Simulation summary

1. clean (111) facet of Cu, reaction CoCp(CO)2 → C7H4CoO2* + H* (by C-H scission; CoCp(CO)2 = dicarbonyl(cyclopentadienyl)cobalt), surface cell area 0.88 nm², p = 10 Pa: transition-state theory on optB88-vdW//r²SCAN+rVV10 (remark: r2SCAN+rVV10 missed its lab check on sticking probabilities; a structure isn't fully relaxed) Arrhenius Ea of the reaction from the adsorbed state at 250 °C 1.26 eV, decadic logarithm of the rate coefficient in s⁻¹ for reaction out of the adsorbed state at 250 °C 1.1
2. pristine (100) surface of TiN, reaction [C4H10Si]H* + MoCl5 → [C4H10Si]MoCl4* + HCl at a full inhibitor layer of butylsilane (bound by SiH3(nBu) → SiC4H11* + ½ H2; 5.6 per nm²), less one molecule per cell,, A = 1.78 nm² per cell: r²SCAN+rVV10 (remark: not checked against measurements; other bonds change too) reaction energy including product desorption, relative to the separated reactants 0.41 eV